First-principles data

## hexagonal gallium(III) nitride, point defect W(i), charge +3, spin 1/2, about Cs symmetry, nucleus: Ga with 3 N at 1.94 to 1.95 Å, 1 W at 2.40 Å and 5 Ga at 2.48 to 2.56 Å, part of the defect, 2.4 Å from the atom with the most spin
HSE06 results
nuclear quadrupole coupling constant (NQCC) of gallium-69: -40.9 MHz
electric field gradient asymmetry parameter: 0.06
atomic spin population (Voronoi partitioning): -0.034 electrons
atomic s spin population ρs (PAW sphere): -0.025 electrons
net p-electron spin within the atom's projector augmented-wave sphere: -0.016 electrons
d-orbital spin population in the atom's PAW sphere: 0.002 electrons